Simulation summary

compound; case; theory; remark; thermochemical threshold energy at 0 K [eV]
the gas-phase ion-pair formation e⁻ + PH2(NH2) → PH(NH2)⁺ + H⁻ + e⁻; -; ωB97M-V//ωB97X-D3(BJ); not checked against measurements; 9.71
gas-phase dissociative electron attachment e⁻ + ReO2(OMe) → ReO(OMe)⁻ + O; -; PBE0-D3(BJ)//ωB97X-D3(BJ); not checked against measurements; 5.26
the gas-phase ion-pair formation e⁻ + ZrCpMe → ZrCp⁺ + CH3⁻ + e⁻; -; ωB97M-V//ωB97X-D3(BJ); not checked against measurements; 8.40
the gas-phase dissociative electron attachment e⁻ + TaCl2Br3 → TaClBr3 + Cl⁻; -; ωB97M-V//ωB97X-D3(BJ); not checked against measurements; -0.16
appearance of H⁺ from gaseous CH₂FCH₂F under electron impact (co-products: CH₂FCHF + 2 e⁻); parent molecule: 1,2-difluoroethane; PBE0-D3(BJ)//ωB97X-D3(BJ); -; 17.65
reaction GeF₂Cl(g) + e⁻ → GeFCl⁻(g) + F(g); -; CCSD(T)//ωB97X-D3(BJ); not checked against measurements; 1.95
the gas-phase dissociative ionization e⁻ + WOCl3 → WCl3⁺ + O + 2 e⁻; -; PBE0-D3(BJ)//ωB97X-D3(BJ); "not checked against measurements; a ground state's spin is unsure"; 15.06
gas-phase DEA channel Co(PF₃)₃ + e⁻ → Co(PF₃)₂ + PF₃⁻; -; B2GP-PLYP-D3(BJ)//ωB97X-D3(BJ); "not checked against measurements; the double hybrid and the other functionals disagree; spin-contaminated; an electronic state is unsure"; 3.17
the gas-phase dissociative ionization e⁻ + InH(OiPr) → In(OiPr)⁺ + H + 2 e⁻; -; PBE0-D3(BJ)//ωB97X-D3(BJ); not checked against measurements; 8.94
the gas-phase ion-pair formation e⁻ + PtCl(CO) → PtCl⁻ + CO⁺ + e⁻; -; ωB97M-V//ωB97X-D3(BJ); "not checked against measurements; unsure, as CCSD(T) disagrees"; 14.62
appearance of I⁺ from gaseous SiH₂BrI under electron impact (co-products: SiH₂Br + 2 e⁻); -; B2GP-PLYP-D3(BJ)//ωB97X-D3(BJ); not checked against measurements; 13.37
appearance of F⁺ from gaseous SiHF₂Cl under electron impact (co-products: SiHFCl + 2 e⁻); -; r²SCAN-D4//ωB97X-D3(BJ); not checked against measurements; 24.18